Simulation summary

Crystal & Space group & Case & Functional & Work function [eV] \\
\hline
Cu3Al4(100) slab & C2/m, #12 & 13.1 Å thick layer & DFT-r2SCAN & 4.38 \\
TiVSi2(010) slab & Cmmm, #65 & 4.2 Å thick layer & DFT-PBEsol & 3.93 \\
Cr3S4-type FeTi2S4 & C2/m & (001) surface, 5.3 Å film & DFT-PBE & 4.43 \\
Hf3ZrO8 & Immm & (010) surface, 3.4 Å film & DFT-PBE & 5.87 \\